Formula  Symmetry  Method  net magnetic moment μ [μB per atom]
Hf₂Ta₂Cu₃  P6/mmm, #191  DFT (r2SCAN)  0.00
Na₂SrPdBi₄  P4/nmm, #129  r²SCAN+rVV10  0.00
PtSiS  Pca2₁, #29  hybrid DFT (HSE06)  0.00
Li8BaAu  Pmmm  r²SCAN+rVV10  0.00